DFT results

Ag12CuIn3 (P4/mmm), +2.4% uniaxial strain along [110], other dimensions held; r2SCAN meta-GGA (remark: doubtful); E_strained − E_unstrained: 4.552 meV/atom